DFT results

## TiSe₂, ultrathin sheet
PBE+D3(BJ) results
WF: 5.28 eV

## ScGe2SbS5, sheet, two layers, turned 180°, S over a deeper S
r2SCAN+SOC results
remark: doubtful
WF: 6.52 eV

## Ge₂P₂Te, ultrathin sheet
r2SCAN+D3(BJ) results
WF: 5.04 eV

## MgSiS₃, ultrathin sheet
LDA results
remark: doubtful
WF: 5.21 eV